Ba<sub>3</sub>Ge<sub>2</sub>C<sub>6</sub>H<sub>3</sub> in P-6m2, hexagonal / r2SCAN / formation energy -0.37 eV per atom
zincblende HgTe / r2SCAN with spin-orbit coupling / inversion energy by r2SCAN (negative if inverted) -0.72 eV